Calculated properties

Al1 Nb1 Ti2 [Cmcm] was studied in DFT-r2SCAN, where its elastic constant (C11) equals 216 GPa, its elastic constant (C12) equals 91.2 GPa, its elastic constant (C13) equals 93.2 GPa, its elastic constant (C22) equals 227 GPa, its elastic constant (C23) equals 76.0 GPa and its elastic constant (C33) equals 244 GPa.

ZnC2O4 (zinc oxalate) [P21/c] was studied in DFT-r2SCAN, where its elastic constant (C46) equals -1.1 GPa.

Within DFT-r2SCAN, CaCu5-type EuCu5 is found to have an elastic constant (C11) of 148 GPa, an elastic constant (C12) of 69.9 GPa, an elastic constant (C13) of 76.4 GPa, an elastic constant (C33) of 186 GPa and an elastic constant (C44) of 40.7 GPa.

Pd5Zn4Al [P4/mmm] was studied in DFT-r2SCAN, where its elastic constant (C11) equals 222 GPa, its elastic constant (C12) equals 115 GPa, its elastic constant (C13) equals 149 GPa, its elastic constant (C33) equals 179 GPa, its elastic constant (C44) equals 86.2 GPa and its elastic constant (C66) equals 62.4 GPa.

Within DFT-r2SCAN, Ga2O3 (gallium oxide) [R3m] is found to have an elastic constant (C11) of 348 GPa, an elastic constant (C12) of 233 GPa, an elastic constant (C13) of 110 GPa, an elastic constant (C33) of 351 GPa, an elastic constant (C44) of 95.1 GPa and an elastic constant (C14) of 18.2 GPa.

Within DFT-r2SCAN, Al15 Mg2 Sr2 [R-3m] is found to have an elastic constant (C11) of 118 GPa, an elastic constant (C12) of 42.3 GPa, an elastic constant (C13) of 39.3 GPa, an elastic constant (C33) of 110 GPa, an elastic constant (C44) of 25.1 GPa and an elastic constant (C14) of -4.0 GPa.

Within DFT-r2SCAN, Ge4 La2 Pd4 Sr1 [Immm] is found to have an elastic constant (C44) of 26.9 GPa, an elastic constant (C55) of 34.1 GPa and an elastic constant (C66) of 26.3 GPa.

Ag5 Ga2 Mg5 [C2/m] was studied in DFT-r2SCAN, where its elastic constant (C46) equals 8.7 GPa.